DFT results

We ran r²SCAN+D3(BJ) on RbAlO2 (#122) and found that its hole effective mass mh* harmonically averaged over directions is 1.817 m0.
We ran PBEsol on K2MgZrS4 (#10) and found that its hole effective mass mh* harmonically averaged over directions is 0.587 m0, its Voigt–Reuss–Hill shear modulus is 29.96 GPa, its E_VRH is 74.88 GPa, its VRH Poisson's ratio is 0.250 and its aggregate compressional wave velocity VP is 5.496 km/s.
We ran PBEsol on InGa5AlAs7 (#160) (remark: doubtful: the gap is so narrow that the bands may be inverted) and found that its hole effective mass mh* harmonically averaged over directions is 0.092 m0.
We ran r²SCAN+D3(BJ) on Rb4Pd2Se3S (#8) (remark: doubtful) and found that its hole effective mass mh* harmonically averaged over directions is 1.227 m0.
We ran MGGAC on MgSiP2O8 (#12) and found that its hole effective mass mh* harmonically averaged over directions is 1.766 m0.
When Sn4Si3Ge3 (Cm) is calculated with r²SCAN+rVV10 (remark: doubtful: the gap is so narrow that the bands may be inverted), the hole effective mass mh* harmonically averaged over directions is 0.067 m0.
We ran MS2 on Ga4AlP2As3 (#160) and found that its hole effective mass mh* harmonically averaged over directions is 0.185 m0.
We ran SOGGA11 on CaAlSbO (#186) and found that its hole effective mass mh* harmonically averaged over directions is 0.280 m0.
We ran MVS on NaBiOTe (#129) and found that its hole effective mass mh* harmonically averaged over directions is 0.591 m0.
When PbTa2O6 (#123) is calculated with r²SCAN+rVV10 (remark: doubtful), the hole effective mass mh* harmonically averaged over directions is 0.995 m0.
When Mg3ZnSi4As8 (#1) is calculated with r2SCAN, the hole effective mass mh* harmonically averaged over directions is 0.300 m0, the highest Γ-point phonon frequency of the simulation cell is 409.2 cm-1 and the MgSiAs2–ZnSiAs2 mixing energy (Pna21 endmembers as reference) is 7.036 meV per atom.
When Ag2HgGeTe3S (#8) is calculated with HSE06, the hole effective mass mh* harmonically averaged over directions is 0.206 m0 and the Ag2HgGeS4–Ag2HgGeTe4 mixing energy (I-42m endmembers as reference) is 12.33 meV per atom.
When SrCaSn2O6 (Amm2) is calculated with PBEsol (remark: doubtful), the hole effective mass mh* harmonically averaged over directions is 1.100 m0.
When LaYO2H2 (P-4m2) (1 + 1 superlattice) is calculated with r²SCAN+D3(BJ), the hole effective mass mh* harmonically averaged over directions is 1.548 m0.
We ran r2SCAN on In2Ga3As4P (#119) and found that its hole effective mass mh* harmonically averaged over directions is 0.106 m0.
We ran r2SCAN on Ba3Ca3Se5S (Cm) and found that its hole effective mass mh* harmonically averaged over directions is 0.516 m0, its highest Γ-point phonon frequency of the simulation cell is 211.6 cm-1 and its BaCaS2–BaCaSe2 mixing energy (R-3m endmembers as reference) is 3.784 meV per atom.
When Na2LiWO3F3 (#146) is calculated with HSE06 (remark: doubtful), the hole effective mass mh* harmonically averaged over directions is 5.823 m0.
We ran r2SCAN on BaZrN2 (#122) and found that its hole effective mass mh* harmonically averaged over directions is 0.889 m0.
When HgAl4Sb4S (R3m) is calculated with TASK, the hole effective mass mh* harmonically averaged over directions is 0.248 m0.
When Cd2MgHg2ZnS6 (#8) is calculated with PBEsol, the hole effective mass mh* harmonically averaged over directions is 0.317 m0, the Voigt–Reuss–Hill shear modulus is 18.46 GPa, the E_VRH is 50.38 GPa, the highest Γ-point phonon frequency of the simulation cell is 351.6 cm-1, the Cd2Hg3ZnS6–Cd2Mg3ZnS6 mixing energy (Cm endmembers as reference) is 0.642 meV per atom and the VRH Poisson's ratio is 0.364.
We ran r2SCAN on In2GaAl2N5 (I-4m2) and found that its hole effective mass mh* harmonically averaged over directions is 0.407 m0.
We ran TASK on CsRbIBr (Imm2) (remark: doubtful) and found that its hole effective mass mh* harmonically averaged over directions is 1.980 m0.
When CuCdAlS3 (#8) is calculated with PBEsol+U (remark: doubtful), the hole effective mass mh* harmonically averaged over directions is 0.934 m0.
We ran TASK on LiLuC (F-43m) and found that its hole effective mass mh* harmonically averaged over directions is 1.011 m0.
When In2AsPSe8 (#1) is calculated with vdW-DF-cx (remark: doubtful: the gap is so narrow that the bands may be inverted), the hole effective mass mh* harmonically averaged over directions is 0.507 m0.
When Ba4MgTe5 (#166) is calculated with PBEsol, the hole effective mass mh* harmonically averaged over directions is 0.402 m0, the Voigt–Reuss–Hill shear modulus is 15.96 GPa, the E_VRH is 41.48 GPa, the elastic tensor component C11 is 50.53 GPa and the elastic tensor component C12 is 25.02 GPa.
We ran r2SCAN on scheelite-type YAsO4 and found that its hole effective mass mh* harmonically averaged over directions is 1.982 m0.
We ran r²SCAN+D3(BJ)-ATM on In2Ga2AlSb5 (#44) and found that its hole effective mass mh* harmonically averaged over directions is 0.082 m0.
We ran PBEsol on KAlSe2 (#122) and found that its hole effective mass mh* harmonically averaged over directions is 0.665 m0, its elastic tensor component C11 is 67.46 GPa, its elastic tensor component C12 is 23.07 GPa, its elastic tensor component C13 is 19.49 GPa, its elastic tensor component C33 is 22.67 GPa and its elastic tensor component C44 is 14.13 GPa.
When Zr3Se2SH3Cl3 (#8) is calculated with LDA, the hole effective mass mh* harmonically averaged over directions is 0.734 m0.
When CaSnSi2O7 (C2) is calculated with r2SCAN (remark: doubtful), the hole effective mass mh* harmonically averaged over directions is 2.799 m0.
When InGa2AlSb4 (#121) is calculated with TM, the hole effective mass mh* harmonically averaged over directions is 0.096 m0.